Computed values

Q: What does HISS give for the germanium–silicon complex (Ge_Si–Si_i) in Si-I (M_tot = 1 μ_B at q = +1, M_tot = 0 μ_B at q = 0, metastable state at q = 0) (remark: one charge is never the lowest (negative U); it has rearranged away from the named sites; the carrier changes its orbital on the way; one vibration describes it poorly; from an extrapolated curve; such barriers missed their lab check, and real ones can be far lower)?
A: The hole capture barrier Eb (classical, CCD, initial charge state q = 0) is 0.12 eV.

Q: What does HSE06 give for Zn on Si's site in 4H-SiC (P63mc) (on the hexagonal site of Si, net spin 2 μB at charge 0 and 1 μB at charge -1, in a metastable form at charge 0 and -1) (remark: the spin is unsure; the carrier changes its orbital on the way; from an extrapolated curve; such barriers missed their lab check, and real ones can be far lower)?
A: The hole capture barrier Eb (classical, CCD, initial charge state q = -1) is 0.18 eV.

Task: estimate the HISS result for C on O's site in monoclinic ZrO2 (P21/c) (on the O site with 3 Zr neighbours at a mean 2.09 Å, net spin 1 μB at charge +5 and 0 μB at charge +4, in a metastable form at charge +4) (remark: it has rearranged away from the named sites; one charge is never the lowest (negative U); such barriers missed their lab check, and real ones can be far lower).
Answer: classical barrier for electron capture at charge state +5 (configuration-coordinate diagram) 0.29 eV and Eb (Marcus), electron capture, q = +5 0.14 eV

Task: estimate the r2SCAN result for germanium replacing yttrium (Ge_Y) in bixbyite Y2O3 (Y sublattice position coordinated by 6 O atoms, mean separation 2.28 Å, total spin magnetization 0 μB (charge state -1), 1 μB (charge state -2), metastable state of the -1 defect) (remark: one vibration describes it poorly; such barriers missed their lab check, and real ones can be far lower).
Answer: classical barrier for electron capture at charge state -1 (configuration-coordinate diagram) 0.22 eV

Q: What does HSE06 give for C on O's site next to Si on Hf's site in monoclinic HfO2 (P21/c) (on the O site with 4 Hf neighbours at a mean 2.20 Å, net spin 1 μB at charge +1 and 0 μB at charge 0) (remark: it has rearranged away from the named sites; one charge is never the lowest (negative U); such barriers missed their lab check, and real ones can be far lower)?
A: The classical barrier for electron capture at charge state +1 (configuration-coordinate diagram) is 0.26 eV and the Eb (Marcus), electron capture, q = +1 is 0.20 eV.

Q: What does r2SCAN give for Fe on Ga's site next to interstitial H in beta-Ga2O3 (C2/m) (on the Ga site with 6 O neighbours at a mean 2.00 Å, net spin 5 μB at charge +1 and 4 μB at charge 0, in a metastable form at charge +1) (remark: from an extrapolated curve; such barriers missed their lab check, and real ones can be far lower)?
A: The classical barrier for electron capture at charge state +1 (configuration-coordinate diagram) is 0.02 eV and the Eb (Marcus), electron capture, q = +1 is 0.03 eV.

Task: estimate the r2SCAN result for Fe on Ga's site next to interstitial N in wurtzite GaN (P63mc) (net spin 3 μB at charge +1 and 4 μB at charge 0, in a metastable form at charge +1) (remark: may be a broken-symmetry spin state; such barriers missed their lab check, and real ones can be far lower).
Answer: classical barrier for electron capture at charge state +1 (configuration-coordinate diagram) 0.34 eV, Eb (Marcus), electron capture, q = +1 0.36 eV, hole capture barrier Eb (classical, CCD, initial charge state q = 0) 0.12 eV and Marcus barrier for valence-band hole capture by the 0 charge state 0.09 eV

Task: estimate the DD-r2SCAN result for the carbon–vacancy complex (C_As–V_Ga) in zinc blende GaAs (spin state with total moment 2 μB for defect charge -2 and 1 μB for defect charge -3) (remark: the pair isn't bound at some charges; such barriers missed their lab check, and real ones can be far lower).
Answer: classical barrier for electron capture at charge state -2 (configuration-coordinate diagram) 0.16 eV, Eb (Marcus), electron capture, q = -2 0.37 eV and Marcus barrier for valence-band hole capture by the -3 charge state 0.42 eV